Q: What does DFT-r2SCAN give for fluorite-type In2Au (uniaxial [111] strain of -1.6%)?
A: The electronic density of states near the Fermi level (within about 0.2 eV) is 0.330 states/eV per atom, the Fermi velocity averaged over the Fermi surface is 12.08 10⁵ m/s, the E_strained − E_unstrained is 0.532 meV atom⁻¹ and the axial stress under uniaxial loading (tensile positive) is -0.864 GPa.